According to r2SCAN+rVV10, K2OsCl4F2 [I4/mmm] has a DOS effective mass md* of the conduction band of 17 mₑ, an effective density of states in the conduction band at 300 K of 1.7e+21 per cm³, an energy separation to the next conduction band of the same spin of 0.00 eV, an effective mass of holes of 2.1 mₑ, a density-of-states mass md* for holes of 3.6 mₑ and a Nv at 300 K of 1.7e+20 per cm³.

At the r2SCAN+rVV10 level, C₁₆H₂₈Cl₂N₄PdS₂ [P1̄] shows a C24 of 1.3 GPa, a C25 of -0.7 GPa, a C26 of 1.0 GPa, a C34 of -2.0 GPa, a C35 of -0.3 GPa and a C36 of 0.9 GPa.

According to r2SCAN+rVV10, Pd₃PtIn₂Te₆ [P3̄m1] has a worst-axis resistivity scaling figure of merit ρ0 × λ of 30.6 ×10⁻¹⁶ Ω m².

According to DFT (r2SCAN), La₂Ni₃CuP₄ [P4̄m2] has a mean imaginary dielectric constant ε₂ due to interband transitions at wavelengths of 800 to 2500 nm of 29.

At the DFT (r2SCAN) level, Ag₂Ta₃TeS₆ [Amm2] shows a density of electronic states at εF of 0.28 per eV per atom.

According to DFT (r2SCAN), In₃HfF₉ [Cc] has a hafnium electric field gradient (Vzz) of 12.7 ×10²¹ V/m², an electric field gradient asymmetry η at the hafnium nucleus of 0.93, a magnitude of CQ(Hf) of 1035 MHz and a frequency of the uppermost Hf NQR line of 201 MHz.

According to r2SCAN+rVV10, Tl3BiSc2Te6 [C2/m] has a bismuth electric field gradient (Vzz) of -10.4 ×10²¹ V/m², an electric field gradient asymmetry η at the bismuth nucleus of 0.20, a magnitude of CQ(Bi) of 107 MHz, a frequency of the uppermost Bi NQR line of 17.7 MHz, a scandium electric field gradient (Vzz) of -0.154 ×10²¹ V/m² and an electric field gradient asymmetry η at the scandium nucleus of 0.80.

At the DFT (r2SCAN) level, SrCu(TeO₃)₂ [C2/c] shows a hole effective mass along b of 43 mₑ.

At the DFT (r2SCAN) level, MnSnSb [Fmmm] shows a minimum manganese–antimony bond distance d_min of 2.86 angstrom and a minimum manganese–tin bond distance d_min of 2.94 angstrom.

According to DFT (r2SCAN), Ti₄Ni₂As₃ [Amm2] has an electron occupation of the 4p subshell per arsenic atom of 3.9 and a centroid of the occupied As 4p PDOS (EF = 0) of -4.75 eV.

According to DFT (r2SCAN), Rb₂BaHgF₈ [P2/m] has a formation energy per atom of -2.47 eV atom⁻¹.

At the r2SCAN+rVV10 shifted to the HSE06 gap level, C₉H₇Br₂NO₂ [Cc] shows a refractive index extrapolated to infinite wavelength of 1.80, a clamped-ion dielectric permittivity ε(∞) of 3.25, a refractive index at 589 nm of 1.85, a static electronic birefringence of 0.269, a birefringence at 589 nm of 0.299 and a νd of 25.